Computed values

HSE06 predicts that a neutral Na-site vacancy (site 3 of 3) in Na14Mn2O9 (sodium manganese oxide) (P-3, No. 147) (25-atom supercell) (remark: doubtful) has a calculated largest energy gap near the Fermi level of 1.401 eV.
B3LYP gives paratellurite (TeO2) a calculated largest energy gap near the Fermi level of 4.342 eV and a calculated HOMO-LUMO gap of 4.342 eV. When TeO2 (P43212) is measured, the optical gap is 3.75 eV (α).
HSE06 predicts that S at the I position in a sheet of CdI2 (cadmium iodide) (with 4.17% sulfur and +1% equibiaxial strain in the sheet plane) has a calculated largest energy gap near the Fermi level of 2.340 eV, a calculated HOMO-LUMO gap of 1.180 eV, a net μ_spin per cell of 1 μB and a largest local spin magnetic moment μ_spin of 0.476 μB.
HSE06@PBE predicts that Al5P3As2 (R3m, No. 160) has a calculated largest energy gap near the Fermi level of 2.029 eV and a calculated HOMO-LUMO gap of 2.029 eV.
PBEsol predicts that zinc-blende SnC (F-43m, No. 216) has a calculated largest energy gap near the Fermi level of 0.777 eV and a calculated HOMO-LUMO gap of 0.777 eV.
HSE06 predicts that CsTlClBr (P4mm, No. 99) has a calculated largest energy gap near the Fermi level of 3.836 eV and a calculated HOMO-LUMO gap of 3.836 eV.
HSE06+D4 predicts that a neutral Cl-site vacancy in a sheet of LuInAsCl (36-atom supercell) has a calculated largest energy gap near the Fermi level of 0.966 eV, a calculated HOMO-LUMO gap of 0.868 eV, a net μ_spin per cell of 1 μB and a largest local spin magnetic moment μ_spin of 0.043 μB.
LDA+U gives W substituting for V in ZrVF6 (I4/mmm) (1 in 4) (remark: doubtful) a calculated largest energy gap near the Fermi level of 0.679 eV.
mBJ predicts that neutral H at an interstitial site in cubic ScN (32-atom supercell) has a calculated largest energy gap near the Fermi level of 0.873 eV and a calculated HOMO-LUMO gap of 0.000 eV. Experiment gives undoped ScN (Fm-3m) a band gap of 0.9 eV.
r2SCAN gives YSc2Al3N6 (yttrium scandium aluminum nitride) (Cm, No. 8) a calculated largest energy gap near the Fermi level of 1.410 eV and a calculated HOMO-LUMO gap of 1.410 eV.
HSE06@PBE predicts that neutral Zn on the Cd site in Mg4CdZnO6 (magnesium cadmium zinc oxide) (P-3m1, No. 164) (48-atom supercell) has a calculated largest energy gap near the Fermi level of 4.135 eV and a calculated HOMO-LUMO gap of 4.135 eV.
PBE+D4 predicts that a neutral O-site vacancy in sinoite (Si2N2O) (30-atom supercell) has a calculated largest energy gap near the Fermi level of 4.512 eV and a calculated HOMO-LUMO gap of 4.512 eV.